1. Ca₂ZnSbAs (P2₁/m): r2SCAN+rVV10 specific heat at constant volume at 298 K 0.348 kJ/(kg K)
2. TiCl₄ (P2₁/c): r2SCAN+rVV10 specific heat at constant volume at 298 K 0.590 kJ/(kg K)
3. NaFe2(HPO4)(PO4) (P-1): r2SCAN+U specific heat at constant volume at 298 K 0.697 kJ/(kg K)
4. M'-YTaO₄: r2SCAN meta-GGA specific heat at constant volume at 298 K 0.339 kJ/(kg K)
5. Ba₄OF₆ (P6₃mc): r2SCAN meta-GGA specific heat at constant volume at 298 K 0.376 kJ/(kg K)
6. La₂SiO₄Te (Pbcm): r2SCAN meta-GGA specific heat at constant volume at 298 K 0.311 kJ/(kg K)
7. Li₃AlN₂ (Ia3̄): r2SCAN meta-GGA specific heat at constant volume at 298 K 1.29 kJ/(kg K)
8. LiBH₄·H₂O (P2₁/c): r2SCAN+rVV10 specific heat at constant volume at 298 K 2.58 kJ/(kg K)
9. Sr₃P₂ (Ia3̄): r2SCAN+rVV10 specific heat at constant volume at 298 K 0.365 kJ/(kg K)
10. Bi(HSeO₃)(SeO₃) (Cc): r2SCAN+rVV10 specific heat at constant volume at 298 K 0.383 kJ/(kg K)
11. CaSn₂O₅ (Cmcm): r2SCAN meta-GGA specific heat at constant volume at 298 K 0.429 kJ/(kg K)
12. Ba₂AuScO₄ (P4/mmm): r2SCAN meta-GGA specific heat at constant volume at 298 K 0.294 kJ/(kg K)
13. PbFCl-type CaHBr: r2SCAN+rVV10 specific heat at constant volume at 298 K 0.441 kJ/(kg K)
14. KFe3(SO4)2(OH)6 (R-3m): r2SCAN+U specific heat at constant volume at 298 K 0.778 kJ/(kg K)
15. AgCuNiF₆ (P3̄1c): r2SCAN+U specific heat at constant volume at 298 K 0.563 kJ/(kg K)
16. PbMgO₃ (R3c): r2SCAN meta-GGA specific heat at constant volume at 298 K 0.351 kJ/(kg K)
17. TlMnCl3 (Pnma): r2SCAN+U+rVV10 specific heat at constant volume at 298 K 0.327 kJ/(kg K)
18. CaLaMnMoO₆ (Pc): r2SCAN+U specific heat at constant volume at 298 K 0.476 kJ/(kg K)
19. ordered Hg₀.₅Zn₀.₅S (Pna2₁): r2SCAN meta-GGA specific heat at constant volume at 298 K 0.279 kJ/(kg K)
20. Al5O6(BO3) (Cmc21): r2SCAN meta-GGA specific heat at constant volume at 298 K 0.782 kJ/(kg K)
21. Sr₃(BO₃)As (P6₃/mmc): r2SCAN meta-GGA specific heat at constant volume at 298 K 0.395 kJ/(kg K)
22. BaErCuSe₃ (Cmcm): r2SCAN+rVV10 specific heat at constant volume at 298 K 0.239 kJ/(kg K)
23. CaZnGeO₄ (Cmcm): r2SCAN meta-GGA specific heat at constant volume at 298 K 0.550 kJ/(kg K)
24. CoMnP₂O₇ (P1): r2SCAN+U specific heat at constant volume at 298 K 0.633 kJ/(kg K)
25. KGaP₄O₁₂ (C2/m): r2SCAN meta-GGA specific heat at constant volume at 298 K 0.667 kJ/(kg K)
26. Ba3AlS4Cl (Pnma): r2SCAN+rVV10 specific heat at constant volume at 298 K 0.343 kJ/(kg K)
27. NiAlCr₄S₈ (F4̄3m): r2SCAN meta-GGA specific heat at constant volume at 298 K 0.550 kJ/(kg K)
28. Ca₂MoF₈ (C2/m): r2SCAN+U specific heat at constant volume at 298 K 0.700 kJ/(kg K)
29. Sr₅As₂OS (P4/mmm): r2SCAN+rVV10 specific heat at constant volume at 298 K 0.334 kJ/(kg K)
30. NaFePO₄ (Pnma): r2SCAN+U specific heat at constant volume at 298 K 0.708 kJ/(kg K)
31. Ac₃O₄I (P4/mmm): r2SCAN meta-GGA specific heat at constant volume at 298 K 0.202 kJ/(kg K)
32. CsPO₂N₂H₄ (P4₃2₁2): r2SCAN meta-GGA specific heat at constant volume at 298 K 0.556 kJ/(kg K)